Computed values

Crystal  Functional  Remark  Calculated band gap of the dielectric [eV]
a-B₀.₇La₀.₃O₁.₅/4H-SiC interface  dielectric-dependent PBE0  a learned potential made the glass  7.595